Calculated properties

Crystal  Space group  Case  experimental value  Theory  Remark  Result
Zr₄SnC₂Sb  P6̄m2  pressure: 9 GPa  -  MS-B86bl  -  cell volume per atom 16.9 Å3/atom
SrPbCuO2F2  Cmcm  -  -  r²SCAN-L  -  density of electronic states g(E) within roughly 0.4 eV on either side of the Fermi level 0.190 states/eV per atom
LiGe₂P₃  Cm  -  -  PET-OMat-S (machine-learned potential)  -  Voigt–Reuss–Hill shear modulus 23.51 GPa; Young's modulus E in the Hill approximation 60.70 GPa; highest Γ-point phonon frequency of the simulation cell 499.3 cm⁻¹; energy difference ΔE with respect to the Imm2 ordered configuration 57.82 meV/atom; νH 0.291; polycrystalline longitudinal sound velocity 4.931 km/s
MgCoIrSn  F4̄3m  -  -  MS-B86bl  -  formation energy -0.25 eV per atom
CrCo₃  Pmmn  -  -  MACE-MPA-0 (machine-learned potential)  -  lowest ω_opt(Γ) (< 0 if imaginary) 141.1 cm⁻¹
Fe₄Pt₄Ni  I4/mmm  pressure: 8 GPa  -  HSE06 hybrid DFT  -  cell volume per atom 13.4 Å3/atom
MnCN2  P63/mmc  -  -  HISS  not the ground state  Voigt–Reuss–Hill shear modulus 31.10 GPa; Young's modulus E in the Hill approximation 85.04 GPa; elastic modulus C11 140.0 GPa; elastic modulus C12 57.90 GPa; elastic modulus C13 76.95 GPa; elastic modulus C33 344.6 GPa
TaRhCo₂  P4/mmm  -  -  GGA-PBEsol  -  compression modulus 279 GPa
Sb4MnSe8  R-3m  -  -  PET-OMat-S (machine-learned potential)  -  elastic modulus C44 18.35 GPa; νH 0.279; polycrystalline longitudinal sound velocity 3.322 km/s; polycrystalline shear wave velocity 1.841 km/s; Debye temperature from elastic constants 204.6 K
ScMnGa  P4/nmm  -  -  DFT-LDA  -  cell volume per atom 15.7 Å3/atom
YLu₂Sc₃Pd₆  Immm  -1% [001] uniaxial strain  -  GGA-PBEsol  -  density of electronic states g(E) within roughly 0.4 eV on either side of the Fermi level 0.661 states/eV per atom; strain energy 0.633 meV/atom; applied uniaxial stress (σ > 0 for tension) -1.087 GPa
NbGe  Immm  +1.5% [100] uniaxial strain  -  r2SCAN meta-GGA  -  calculated Eg 0.00 eV
TaNb₉  P4/mmm  -1% biaxial strain parallel to (001)  -  GGA-PBEsol  -  cell volume per atom 17.3 Å3/atom
MnRuP  P6̄2m  -  -  optB88-vdW  not the ground state  calculated Eg 0.00 eV
Sr₃V₂O₈ (strontium orthovanadate)  R3̄m  -1% biaxial strain parallel to (101̄0)  unstrained Sr3V2O8 (rhombohedral, R-3m): optical gap 3.85 eV (fundamental absorption boundary, optical absorption)  HSE06 hybrid DFT  -  calculated Eg 5.37 eV
Mg3ZnO4  Cmmm  -  -  HSE06 hybrid DFT  -  Voigt–Reuss–Hill shear modulus 113.5 GPa; Young's modulus E in the Hill approximation 279.2 GPa; νH 0.230; polycrystalline longitudinal sound velocity 8.509 km/s; polycrystalline shear wave velocity 5.040 km/s; Debye temperature from elastic constants 787.6 K
C2H10N2O5  P21212  -  -  HSE06+D3  -  longest H–X distance (X = first-shell neighbor) 1.035 Å
Sc₂PdSi₂  C2/m  +1.2% [001] uniaxial strain  -  PET-OMAD-S (machine-learned potential)  -  cell volume per atom 17.0 Å3/atom
PbMg₄S₃Se₂  Imm2  in the unit cell of PbCd₄S₃Se₂  -  GGA-PBEsol  -  hole conductivity effective mass (directional harmonic mean) 2.541 m0
Pr₂CuN₃  Immm  -  -  PBEsol+U  -  density of electronic states g(E) within roughly 0.2 eV on either side of the Fermi level 0.419 states/eV per atom; degree of spin polarisation around EF 51.09 %; maximum local spin moment 1.807 μ_B
HfFeNiSi₂  I4̄m2  -  -  r2SCAN meta-GGA  -  cell volume per atom 13.2 Å3/atom
SrCaTiO₄  Cmcm  -  -  GGA-PBEsol  -  lowest ω_opt(Γ) (< 0 if imaginary) -118.2 cm⁻¹; ⟨ε∞⟩ 5.115; long-wavelength index of refraction (isotropic average) 2.262
KLiCdSe2  C2/m  -  -  GGA-PBEsol  without LO-TO splitting  top zone-centre optical mode 362 cm⁻¹
Y₃Li₄Ge₄  Immm  -  -  r²SCAN+rVV10  -  density of electronic states g(E) within roughly 0.4 eV on either side of the Fermi level 0.225 states/eV per atom